Simulation summary

Task: estimate the r2SCAN+rVV10 result for the reaction Al(CH3)2* → AlCH3* + CH3* (decomposition of an adsorbed fragment; the group's CH3 moves to a surface Al atom that is bonded to its site, and its Al atom bonds to a surface As atom that is two bonds from its site) at two bonded surface atoms (Al-CH3 and As-Al(CH3)2) on otherwise clean AlAs(110) (1.36 nm² cell) (remark: the surface rearranged as it relaxed).
Answer: d_C-Al (new bond, final state) 1.96 Å and d_Al-As (new bond, final state) 2.57 Å